Simulation summary

rhombohedral BeZnSe2 in R3m (uniaxial [0001] strain of +3%, laterally clamped) was studied in HSE06 hybrid DFT, where its calculated band gap equals 3.11 eV.

Within r2SCAN meta-GGA, trigonal SrCa2N2 in P-3m1 is found to have a formation energy per atom of -0.85 eV atom⁻¹.

Within r2SCAN meta-GGA, Ga2Al2As3P in Cmm2 is found to have a calculated minimum direct band gap of 1.678 eV.

Within PET-MAD-S 1.6 (machine-learned potential), rhombohedral Sb2ScAlO6 in R3m (strained +2.25% in shear between [1-100] and [0001]) is found to have a strain energy Es of 0.452 meV/atom and a shearing stress (τ) of 0.536 GPa.